clean (-111)-oriented monoclinic ZrO2 surface, surface O atom (bonded to 2 Zr, and to S of the adsorbate; 0.2 Å above the adsorbate-free surface's top heavy atom) beside reacted SOCl2 (split into ClOS (on O and Zr) and Cl (on Zr)), 0.75 nm⁻² coverage; HSE06 ΔSCF on r²SCAN+rVV10 geometries (remark: its lab check passed, but had no case like this; other products may be lower); O 1s core ionization energy (relative to the vacuum level of the surface with no adsorbate, calibrated using one experimental peak): 537.84 eV; oxygen 1s core-electron binding energy shift (ΔCEBE) from the same level in the substrate: 2.67 eV
amorphous Ta2O5 with 4.7 OH groups/nm², surface O atom (bonded to 2 Ta, and to Mo of the adsorbate; 2.9 Å below the adsorbate-free surface's top heavy atom) beside intact adsorbed MoO2Cl2, 0.79 nm⁻² coverage; HSE06 ΔSCF on r²SCAN+rVV10 geometries (remark: its lab check passed, but had no case like this; one small patch, and a learned potential made the glass; the surface is metastable, as it has a lower form); O 1s core ionization energy (relative to the vacuum level of the surface with no adsorbate, calibrated using one experimental peak): 535.47 eV; oxygen 1s core-electron binding energy shift (ΔCEBE) from the same level in the substrate: 0.16 eV